Computed values

When Co8 Ni12 P6 Sc3 [Fm-3m] is calculated with r2SCAN meta-GGA, the rigidity modulus is 83 GPa and the modulus of elasticity is 219 GPa.

We ran r2SCAN+rVV10 on Al1 B1 Co1 Cr1 Se6 [P-3] (remark: the magnetic order is undecided) and found that its net magnetic moment μ is 0.30 Bohr magnetons per atom.